When a (10-10)-oriented CaGe<sub>3</sub>O<sub>4</sub> surface in #190 is calculated with r²SCAN, the specific surface energy is 0.38 J m⁻².
We ran r²SCAN+rVV10 on a (1 1 1)-oriented KGe<sub>3</sub>Te<sub>4</sub> surface in #65 (remark: perhaps lowered by a distortion) and found that its specific surface energy is 0.16 J m⁻².